Simulation summary

1. gas-phase reaction CoHCl → Co + HCl: ωB97M-V//PBE0-D3(BJ) (remark: not checked against measurements) heat of reaction at 298 K (ΔH, negative if exothermic) 182.5 kJ mol⁻¹, ΔG_rxn at 298 K and 1 bar 150 kJ mol⁻¹, ΔG_rxn at 500 K and 1 bar 128 kJ mol⁻¹, ΔG_rxn at 700 K and 1 bar 107 kJ mol⁻¹
2. Cu (Fm-3m), in shear on (111) along [-1-12], other stresses relaxed: RPBE (remark: not checked against measurements; in r2SCAN an instability sets in before the peak) engineering shear strain γ at the ideal shear strength 28 %
3. Si–O bond cleavage by H2SO4 in the low-k organosilicate cluster model Si(CH3)3-OSiH3 in aqueous solution, direct mechanism with no adduct intermediate, 3 additional explicit waters, preformed etchant complex at 1 mol/L: PBE0-D3(BJ)/SMD//B3LYP-D4 (remark: this method missed its lab check) ΔG‡ at 25 °C (maximum rise in G from the reactants or any prior minimum) 98.7 kJ mol⁻¹, log₁₀(k_TST/s⁻¹) per bond (25 °C, [preassociated etchant] = 1 M) -4.5
4. wurtzite GaN (P63mc), N on Ga's site, charge +1, C3v symmetry, local vibrational mode: the 5th highest of 5, 2-fold degenerate, in a phonon gap: r2SCAN fractional contribution to the kinetic energy of the mode from one nitrogen atom located 1.48 Å from the defect nitrogen 0.20, fractional contribution to the kinetic energy of the mode from one nitrogen atom located 1.49 Å from the defect nitrogen 0.19, fractional contribution to the kinetic energy of the mode from one nitrogen atom located 1.51 Å from the defect nitrogen 0.18, fraction of the mode's kinetic energy localized on the defect's N atom 0.17
5. gas-phase bond fission of IrI3 yielding IrI2 + I: r²SCAN-D4//ωB97X-D3(BJ) (remark: not checked against measurements; includes a large, rough spin-orbit shift; a ground state's spin is unsure) bond dissociation energy at 0 K 1.49 eV
6. boron-doped Al0.75Sc0.25N, hexagonal BN-like polymorph with planarity enforced, 8.33% cation-site doping, on a wurtzite-phase (0001) template at -3% epitaxial strain, single quasirandom Al32Sc12B4N48 supercell: HSE06 on r²SCAN+rVV10 geometries (remark: not checked against measurements) highest occupied level with respect to that of the wurtzite film, using the anions for alignment -0.05 eV, conduction-band minimum (CBM) position vs. that of the WZ film, with energies lined up at the anions -0.23 eV
7. Mo_4 on single-layer WSe2, lowest total energy among the structures sampled, no cluster-surface reaction: r²SCAN+rVV10 (remark: this method missed its lab check; rests on an intact structure that is metastable against reacting with the surface) binding energy per atom relative to isolated adatoms (positive = bound) 1.85 eV, energy to remove one atom from the cluster as an isolated adatom 3.04 eV, formation energy per atom relative to the bulk metal 3.41 eV, E_b = (E_slab + n E_atom − E_cluster/slab)/n 2.58 eV, fragmentation energy into adsorbed clusters of 2 and 2 atoms 2.94 eV
8. gas-phase DI channel e⁻ + TeS2 → 2e⁻ + TeS⁺ + S: r²SCAN-D4//ωB97X-D3(BJ) (remark: not checked against measurements) thermochemical threshold at 0 K 11.47 eV
9. a-TiO2 (4.1 OH/nm²), reaction MoCl5 → MoCl4* + Cl* at a full inhibitor layer of acetic acid (bound by AcOH + OH* → C2H3O2* + H2O; 4.1 per nm²), less one molecule per cell,, 1.46 nm² periodic slab model: r²SCAN+rVV10 (remark: one patch of a glass that a learned potential made) Mo–O distance between the reacting atoms in the transition state 1.86 Å, Cl–Ti distance between the reacting atoms in the transition state 3.26 Å, Mo–Cl distance between the reacting atoms in the transition state 2.44 Å, O–Ti distance between the reacting atoms in the transition state 1.82 Å
10. amorphous Ga-Zn mixed oxide with a molar Ga-to-Zn ratio of 1:5, Zn atom (neighbours O at 1.87, 1.92, 2.16 and 2.20 Å; nearest metal Zn at 2.84 Å; 4.93 Å from the defect) at an O vacancy (charge +1; the missing O was bonded to 4 Zn; nearest metals Zn at 1.6 Å, Zn at 2.1 Å, Zn at 2.7 Å, Zn at 2.7 Å and Ga at 3.2 Å): r2SCAN (remark: not checked against measurements; a learned potential made the glass; the isotropic part lacks core polarization; this form is never the stable one in HSE06) Fermi contact term a_iso for ⁶⁷Zn 8.8 MHz, ⁶⁷Zn hyperfine tensor eigenvalue closest to zero 7.8 MHz, intermediate-magnitude principal value of the ⁶⁷Zn hyperfine tensor 8.6 MHz, principal value of A(⁶⁷Zn) with the largest magnitude 9.9 MHz
11. zinc-blende gallium(III) arsenide (#216), S-Si pair (S_As–Si_As), q = 0, point group Cs: PBEsol at r²SCAN's lattice average Si–Ga bond length (4 bonds of the defect Si, 64-site supercell, single k-point) 2.373 Å, average S–Ga bond length (4 bonds of the defect S, 64-site supercell, single k-point) 2.482 Å
12. low-density a-InGaZnO4 (ρ = 5.53 g/cm³), In atom (with a share of the trapped electrons; neighbours O at 2.18, 2.23, 2.28 and 2.38 Å; nearest metal Zn at 2.57 Å; 1.72 Å from the defect) at an O vacancy holding one H (charge -1; as H on metal; the missing O was bonded to 3 In and 1 Zn; nearest metals In at 1.7 Å, Zn at 2.0 Å, In at 2.5 Å, In at 2.7 Å and In at 2.8 Å): r²SCAN ΔSCF (remark: not checked against measurements; a learned potential made the glass; it may ionize in a larger cell; metals trap two of the electrons, and in HSE06 such forms are almost never as stable as charge +1; without the cell's charged background, about 0.2 eV higher per unit of positive charge) indium 3d core-level binding energy minus its mean value in the film without defects -0.63 eV
13. reconstructed fluorinated monoclinic ZrO2(-111) surface bearing F, after replacement of 0.8 O atoms per nm² with 2 F each, in-plane supercell area: 1.33 nm2: r²SCAN+rVV10 (remark: a rebuilt layer, which a real surface needn't reach) average Bader charge, before surface modification, on surface Zr atoms that receive 1 added F 2.76 e, post-modification mean Bader charge of surface Zr bound to 1 added F 2.78 e, mean bond distance ⟨r⟩ before surface treatment for the surviving backbonds to F and O of a surface Zr atom to which the treatment attaches 1 new F 2.167 Å, bond distance averaged over the intact back bonds from surface Zr carrying 1 added F to its F and O neighbors, after modification 2.165 Å
14. Ge(100)-(2×1), with one OH and one H on each dimer, and every OH on the same side of the row, band of the bend of GeH bonded to three Ge (8 modes per cell), 1.3 nm² cell: rev-vdW-DF2 intensity-weighted band centre (harmonic) 510 cm⁻¹
15. short-circuited SrRuO3/BaTiO3/SrRuO3 (001) capacitor with a tetragonal P4mm film and SrO-terminated electrodes, thickness 17 cation planes, terminated by TiO2, in-plane biaxial strain -2%, SrRuO3 in the cubic perovskite structure strained to match the ferroelectric, abrupt junctions, single-domain state, plane 1 at the interface that P points away from: r²SCAN+rVV10 (remark: not checked against measurements) out-of-plane polar offset Δz(cation–anion) at cation plane 7 0.15 Å, out-of-plane polar offset Δz(cation–anion) at cation plane 8 0.13 Å, out-of-plane polar offset Δz(cation–anion) at cation plane 9 0.15 Å, out-of-plane polar offset Δz(cation–anion) at cation plane 10 0.13 Å, out-of-plane polar offset Δz(cation–anion) at cation plane 11 0.15 Å, out-of-plane polar offset Δz(cation–anion) at cation plane 12 0.13 Å
16. W-site Ta in free-standing 2H-WS2 single layer: HSE06 (remark: not checked against measurements) formation energy of the neutral defect, referenced to bcc Ta and bcc W -0.50 eV
17. Ca-doped wurtzite Zn0.67Mg0.33O with Ca on 4.17% of cation sites, zero external stress, random alloy modelled by one Zn30Mg16Ca2O48 SQS: r2SCAN (remark: the same calculation in r2SCAN+rVV10 missed its lab check) optical dielectric constant normal to the c-axis 3.59, ε_zz^∞ (z ∥ c) 3.66
18. baddeleyite-type hafnium dioxide, interstitial Au, spin magnetic moments of 0 and 1 μB in charge states +1 and 0, respectively: HISS (remark: one charge is never the lowest (negative U); the host also self-traps holes; such values missed their lab check) E_em for hole capture at q = 0 (vertical, if radiative) 3.57 eV, vertical absorption energy for exciting a valence band electron to the defect at charge +1 6.12 eV
19. GaAs (space group F-43m) doped with 8.1×10²⁰ cm⁻³ Te occupying 3.7% of the As sublattice, periodic neutral impurities, r2SCAN lattice of the undoped host, spin-orbit coupling neglected: r2SCAN (remark: the same calculation in HSE06 missed its lab check; the sampled k-points may miss some valleys) optical band gap widening (undoped host, same electron concentration, jellium background) 0.814 eV, electron optical mass in the jellium-doped pure host at equal carrier density 0.204 m₀, bare plasma energy of the jellium-doped host at the same electron density 2.35 eV
20. polar orthorhombic ZrO2 (space group 29) with cation-site Sr at 6.25% and compensating O vacancies on 3.12% of the O sublattice, (001) film, -2% biaxial strain, one Zr30Sr2O62 SQS: PBEsol (remark: not checked against measurements) one third of the trace of the static dielectric tensor at fixed strain 25.3, static dielectric constant normal to the film at fixed strain 29.2, direction-averaged optical permittivity 5.38, static dielectric constant along the long a axis at fixed strain 21.7, strain-clamped static dielectric constant ε_bb 24.9, static dielectric constant along the polar c axis at fixed strain 29.2
21. the gas-phase ion-pair formation e⁻ + MoClBr4 → MoBr4⁺ + Cl⁻ + e⁻: PBE0-D3(BJ)//ωB97X-D3(BJ) (remark: not checked against measurements) thermochemical threshold at 0 K 6.73 eV
22. SnF2⁻ + OH channel of dissociative attachment to SnF2(OH) in the gas phase: ωB97M-V//ωB97X-D3(BJ) (remark: not checked against measurements) thermochemical threshold at 0 K 0.50 eV
23. amorphous hydrogenated silicon carbonitride (a-SiCN:H) containing 39 at.% hydrogen (Si36N22C28H54 model), reaction Si-CH3 + NH3 → Si-NH2 + CH4 of one molecule with one Si-CH3 bond, min. found across such bonds: r²SCAN+rVV10 (remark: this method missed its lab check on reaction energies; the glass is a bond-switching model) reaction energy ΔE (from the isolated molecule and bare glass, byproduct released as gas, negative if favorable) -1.02 eV
24. [LaF4(OH)]2- (solvent: water), trigonal-bipyramidal geometry, singlet state: B3LYP-D4/C-PCM with no outer waters harmonic frequency of the highest-energy normal mode 3815 cm⁻¹
25. isolated neutral In–Re diatomic system, lowest state found, V(r)/(Z_1Z_2e²/4πε_0r): scalar-relativistic r²SCAN (remark: not checked against measurements) screening function Φ(R = 0.9 Å) 0.00754, screening function Φ(R = 1 Å) 0.00525
26. indium-doped AlN, hexagonal BN-like polymorph with planarity enforced, 33.3% cation-site doping, on a wurtzite-phase (0001) template at +2% epitaxial strain, single quasirandom Al32In16N48 supercell: r2SCAN (remark: the same calculation in HSE06 missed its lab check) computed bandgap (counting any defect levels) 2.08 eV
27. CHNH_ads → CNH_ads + H_ads on aluminum-terminated Al3Ti(110): harmonic transition-state theory on optB88-vdW//rev-vdW-DF2 (remark: the same calculation in rev-vdW-DF2 missed its lab check on barriers) 200 °C forward rate constant, log10(k/s⁻¹) 3.9, 300 °C forward rate constant, log10(k/s⁻¹) 5.7, 400 °C forward rate constant, log10(k/s⁻¹) 6.9, log10 of the reverse rate coefficient in s⁻¹ per surface site at 300 °C, for unit coverages of the reacting species 9.5
28. single Rh adatom at a B-type step on Rh(111) with 50% Ag in the edge row, at every other site: RPBE (remark: the adatom is metastable, as it's lower once it enters or rearranges the surface; the added element's arrangement is assumed) energy at the lower step edge relative to the terrace -0.671 eV
29. the gas-phase dissociative ionization e⁻ + CHCl=CHCl → CHClCCl⁺ + H + 2 e⁻, parent molecule: (Z)-1,2-dichloroethylene: ωB97M-V//ωB97X-D3(BJ) thermochemical threshold at 0 K 13.21 eV
30. TiN (100), bare, tricarbonyl(trimethylenemethane)ruthenium adsorbed on a full inhibitor layer of ethanol (bound by EtOH → C2H5O* + ½ H2; 6.7 per nm²), less one molecule per cell,, 1.78 nm² periodic slab model: transition-state theory on optB88-vdW//r²SCAN+rVV10 (remark: not checked against measurements; with estimated vibrations) Arrhenius E_des for intact molecular desorption at 250 °C 0.64 eV, log10[k_des,mol (s⁻¹)] at 150 °C 9.9, log10[k_des,mol (s⁻¹)] at 250 °C 11.4, log10[k_des,mol (s⁻¹)] at 350 °C 12.4
31. clean Cu(111) vs. amorphous TiO2 with 4.1 OH/nm², initial uptake of bis(cyclopentadienyl)dimethylhafnium with no inhibitor, P_prec = 10 Pa: transition-state theory on r²SCAN+rVV10 (no better than guessing on published processes) (remark: this method missed its lab check on sticking probabilities; first steps on ideal surfaces, not a film's selectivity; one patch of a glass that a learned potential made; the limits are for a further step that takes 1 s or no time; this approach missed its lab check on selectivity; uptake on Cu(111) may be too high) lower limit of log_10[R_uptake(Cu(111))/R_uptake(TiO2)] at 150 °C -7.4, lower limit of log_10[R_uptake(Cu(111))/R_uptake(TiO2)] at 250 °C -8.3, lower limit of log_10[R_uptake(Cu(111))/R_uptake(TiO2)] at 350 °C -7.4, log10(uptake rate on Cu(111) / uptake rate on TiO2) at 150 °C, upper limit -2.7, log10(uptake rate on Cu(111) / uptake rate on TiO2) at 250 °C, upper limit -3.2, log10(uptake rate on Cu(111) / uptake rate on TiO2) at 350 °C, upper limit -3.1
32. interstitial O in amorphous In-Ga oxide (In:Ga = 3:1), at a site where it rests at charge 0 as a peroxide ion, with O bonded to In at 2.12 Å, In at 2.24 Å, and O bonded to In at 2.20 Å, In at 2.28 Å: HSE06 (relaxed in HSE06) (remark: a learned potential made the glass; not checked against measurements, and a related check on crystals missed; one site in one model) (0/−) charge transition level below the CBM 0.10 eV, (−/2−) charge transition level below the CBM 0.90 eV, (0/2−) charge transition level above the VBM 1.80 eV, acceptor ionization energy (0/−) 2.20 eV, (−/2−) charge transition level above the VBM 1.39 eV